## Hf3In4 (P4/mbm), Y substituting for Hf (10-fold site), 1 in 12
DFT-HSE06 results
density of states within about 0.4 eV of the Fermi level: 0.500 states/eV per atom

## tetragonal scandium platinum silicide ScPt5Si (P4/mmm, tetragonal), neutral platinum on the silicon site, simulation box of 28 atoms
TM results
density of states within about 0.4 eV of the Fermi level: 0.512 states/eV per atom

## V7Ru (Im-3m), neutral V vacancy (next to 2 Ru and 6 V), 32-atom cell
DFT-HSE06 results
density of states within about 0.4 eV of the Fermi level: 0.914 states/eV per atom

## orthorhombic hafnium ruthenium germanide Hf3Ru4Ge (Pmmm, orthorhombic)
DFT-HSE06 results
density of states within about 0.4 eV of the Fermi level: 0.102 states/eV per atom